First-principles data

Compound, System, Theory, Remark, Transition level above valence band of 4H-SiC (0/-1) [eV]
interstitial H near the interface of nitrided SiO2 on 4H-SiC(11-20), "3.8 Å into the amorphous SiO2 from interface 2, bonded to 1 N at charge +1, bonded to 1 Si at charge -1", TASK, one site in one model; a metastable level in HSE06; the same calculation in HSE06 missed its lab check, 0.68